First-principles data

| crystal | symmetry | case | theory | mean atomic volume [A^3/atom] |
|---|---|---|---|---|
| rhombohedral Ca3SeO6 | R-3 | - | r²SCAN | 12.2 |
| CsMgAgS2 | Cmme | +3% biaxial strain in the (010) plane | AM05 | 28.4 |
| BaSr4N2Se2 | C2/m | - | HSE06 | 27.3 |
| triclinic C2BrNO | P-1 | at a pressure of 4.5 GPa | r2SCAN+D3(BJ) | 14.6 |